Computed values

Crystal & Space group & Case & Method & Remark & Result & measured \\
\hline
zinc-blende GaAs & F-43m & +1.5% shear strain between [110] and [001] & GFN1-xTB (tight binding) & - & E$_{strain}$ 0.592 meV atom⁻¹; shear component of the stress tensor 0.535 GPa & - \\
ceria (cerium dioxide) & Fm$\bar{3}$m, #225 & biaxially strained by +1.5% in the (001) plane & DFT (PBEsol) & doubtful & CBM effective mass 3.28 m0 & - \\
Ag (elemental silver) & Fm$\bar{3}$m, #225 & biaxially strained by -0.75% in the (001) plane & DFT (PBEsol) & doubtful: the k-mesh, or the interpolation on it, may be too coarse & E$_{strain}$ 0.309 meV atom⁻¹; direction-averaged in-plane stress σ$_{ip}$ (positive for tension) -0.554 GPa & - \\
cubic boron arsenide & - & - & DFT (PBEsol) & - & computed bandgap energy 1.1 eV & band gap = 1.82 eV (zincblende) \\